We ran r2SCAN+rVV10 on Ti(SeO3)2 [P3] and found that its volumetric mass density is 4.21 g/cm³, its signed distance to the hull of all other phases (positive above) is 34 meV per atom and its E_coh is 4.69 eV per atom. When GaAuMg [P6̄2m] is calculated with DFT (r2SCAN), the volumetric mass density is 9.11 g/cm³, the signed distance to the hull of all other phases (positive above) is -34 meV per atom, the E_coh is 3.10 eV per atom and the density of states at the Fermi energy is 0.27 per eV per atom. We ran r2SCAN+rVV10 on NaLiMg2As2 [P4/nmm] and found that its volumetric mass density is 2.98 g/cm³ and its E_coh is 2.91 eV per atom. When SnRbCsClF₃ [Pnma] is calculated with r2SCAN+rVV10, the volumetric mass density is 4.03 g/cm³, the signed distance to the hull of all other phases (positive above) is 54 meV per atom and the E_coh is 3.87 eV per atom. We ran DFT (r2SCAN) on PdZrHfH₂ [I4mm] and found that its volumetric mass density is 9.91 g/cm³, its signed distance to the hull of all other phases (positive above) is 78 meV per atom and its density of states at the Fermi energy is 0.63 per eV per atom. When Bi₃LaCaBa₂ [P2₁3] is calculated with DFT (r2SCAN), the volumetric mass density is 6.59 g/cm³, the signed distance to the hull of all other phases (positive above) is 53 meV per atom and the E_coh is 3.59 eV per atom. When Sr₂N [R3̄m] is calculated with DFT (r2SCAN), the volumetric mass density is 3.52 g/cm³, the signed distance to the hull of all other phases (positive above) is -95 meV per atom, the E_coh is 3.48 eV per atom and the density of states at the Fermi energy is 0.29 per eV per atom. As measured, Sr2N (R-3m) has a density of 3.547 g/cm³ (X-ray). We ran DFT (r2SCAN) on ThCuNTe [P4/nmm] and found that its volumetric mass density is 8.93 g/cm³, its signed distance to the hull of all other phases (positive above) is 14 meV per atom and its E_coh is 5.53 eV per atom. We ran DFT (r2SCAN) on Sr₃GeN [Pnma] and found that its volumetric mass density is 4.28 g/cm³, its signed distance to the hull of all other phases (positive above) is 25 meV per atom, its E_coh is 3.49 eV per atom and its density of states at the Fermi energy is 0.22 per eV per atom. When GaB₂P₃O₁₂ [C2] is calculated with DFT (r2SCAN), the volumetric mass density is 2.99 g/cm³, the signed distance to the hull of all other phases (positive above) is 17 meV per atom and the E_coh is 5.71 eV per atom. We ran DFT (r2SCAN) on SnLaLiAs [P4/nmm] and found that its volumetric mass density is 5.79 g/cm³, its E_coh is 3.92 eV per atom and its density of states at the Fermi energy is 0.379 per eV per atom. When TaHfSe [P4/nmm] is calculated with r2SCAN+rVV10, the volumetric mass density is 12.21 g/cm³, the signed distance to the hull of all other phases (positive above) is 44 meV per atom, the E_coh is 6.78 eV per atom and the density of states at the Fermi energy is 0.62 per eV per atom. When TiAg₂O₃ [C2/m] is calculated with DFT (r2SCAN), the volumetric mass density is 6.51 g/cm³, the signed distance to the hull of all other phases (positive above) is 3 meV per atom and the E_coh is 4.89 eV per atom. When NbIn₂S₂ [R3m] is calculated with DFT-LDA, the volumetric mass density is 6.18 g/cm³ and the density of states at the Fermi energy is 0.26 per eV per atom. When Li6AlSi2 [P-6m2] is calculated with DFT (r2SCAN), the volumetric mass density is 1.54 g/cm³, the signed distance to the hull of all other phases (positive above) is 69 meV per atom, the E_coh is 2.69 eV per atom and the density of states at the Fermi energy is 0.27 per eV per atom. When Zn₄NbZr [F4̄3m] is calculated with DFT (r2SCAN), the volumetric mass density is 7.88 g/cm³, the signed distance to the hull of all other phases (positive above) is 23 meV per atom, the E_coh is 3.28 eV per atom and the density of states at the Fermi energy is 0.48 per eV per atom. When La₂NCl [R3̄m] is calculated with r2SCAN+rVV10, the volumetric mass density is 6.27 g/cm³, the signed distance to the hull of all other phases (positive above) is -49 meV per atom, the E_coh is 5.57 eV per atom and the density of states at the Fermi energy is 0.25 per eV per atom. When CuSm₂RbS₄ [Cmcm] is calculated with DFT (r2SCAN), the volumetric mass density is 4.89 g/cm³ and the signed distance to the hull of all other phases (positive above) is -29 meV per atom. We ran DFT (r2SCAN) on BaAuSi3 [I4mm] and found that its volumetric mass density is 6.74 g/cm³, its signed distance to the hull of all other phases (positive above) is 65 meV per atom, its E_coh is 4.28 eV per atom and its density of states at the Fermi energy is 0.23 per eV per atom. When Pd₂As [Fm3̄m] is calculated with DFT (PBEsol), the volumetric mass density is 9.65 g/cm³ and the density of states at the Fermi energy is 0.67 per eV per atom. Experiment gives Pd2As (α) a density of 10.54 g/cm³ (X-ray density). We ran r2SCAN+rVV10 on PdPtSe4 [C2/m] and found that its volumetric mass density is 8.40 g/cm³, its signed distance to the hull of all other phases (positive above) is 3 meV per atom, its E_coh is 3.94 eV per atom and its density of states at the Fermi energy is 0.31 per eV per atom. When AlAgH₄ [I4̄] is calculated with DFT (r2SCAN), the volumetric mass density is 2.83 g/cm³, the signed distance to the hull of all other phases (positive above) is 158 meV per atom and the E_coh is 2.52 eV per atom. We ran r2SCAN+rVV10 on IrIBr₂ [C2/m] and found that its volumetric mass density is 7.02 g/cm³, its signed distance to the hull of all other phases (positive above) is 2 meV per atom and its E_coh is 3.33 eV per atom. We ran DFT (r2SCAN) on Pd3InBiSe2 [R-3m] and found that its volumetric mass density is 9.22 g/cm³, its E_coh is 3.54 eV per atom and its density of states at the Fermi energy is 0.473 per eV per atom. We ran DFT (r2SCAN) on CdYTe [P4/nmm] and found that its volumetric mass density is 6.56 g/cm³, its signed distance to the hull of all other phases (positive above) is 143 meV per atom, its E_coh is 3.43 eV per atom and its density of states at the Fermi energy is 0.57 per eV per atom. We ran DFT (r2SCAN) on Ti₂Li₂ON₂ [R3m] and found that its volumetric mass density is 4.11 g/cm³, its signed distance to the hull of all other phases (positive above) is 160 meV per atom, its E_coh is 5.36 eV per atom and its density of states at the Fermi energy is 0.29 per eV per atom. When rhombohedral GeSb₂Te₄ is calculated with r2SCAN+rVV10, the volumetric mass density is 6.33 g/cm³, the signed distance to the hull of all other phases (positive above) is 8 meV per atom and the E_coh is 2.91 eV per atom. As measured, GeSb2Te4 (R-3m) has a density of 6.467 g/cm³ (stable, layered, calculated from lattice parameters). We ran r2SCAN+rVV10 on Sn₂LiAs₂ [R3̄m] and found that its volumetric mass density is 5.63 g/cm³, its signed distance to the hull of all other phases (positive above) is 5 meV per atom, its E_coh is 3.24 eV per atom and its density of states at the Fermi energy is 0.31 per eV per atom. When Rb2SrMgI6 [Cmc21] is calculated with DFT (r2SCAN), the volumetric mass density is 3.62 g/cm³ and the E_coh is 2.89 eV per atom. When Aurivillius-phase Ta₂Bi₂BaO₉ [I4/mmm] is calculated with DFT (r2SCAN), the volumetric mass density is 9.18 g/cm³, the signed distance to the hull of all other phases (positive above) is 17 meV per atom and the E_coh is 5.99 eV per atom. When MgNaBN₂ [P4/nmm] is calculated with DFT (r2SCAN), the volumetric mass density is 1.91 g/cm³, the signed distance to the hull of all other phases (positive above) is 122 meV per atom and the E_coh is 4.52 eV per atom. We ran r2SCAN+rVV10 on Sc₂MgTe₂I₄ [C2/m] and found that its volumetric mass density is 4.77 g/cm³, its signed distance to the hull of all other phases (positive above) is 16 meV per atom and its E_coh is 3.69 eV per atom.